Simulation summary

K2NiF4-type Ba<sub>2</sub>ZrO<sub>4</sub>, [001]–[100] shear strain: +3%
functional: DFT-LDA
remark: doubtful
conduction-band effective mass: 0.50 m₀

LiVPtHg (F-43m)
functional: DFT-LDA
conduction-band effective mass: 0.45 m₀

Sc<sub>2</sub>Bi<sub>4</sub>O<sub>9</sub> (C2/m)
functional: EV93
conduction-band effective mass: 1.38 m₀

Sr4TiGeO8 (Cmmm)
functional: DFT (PBEsol)
remark: doubtful
conduction-band effective mass: 1.55 m₀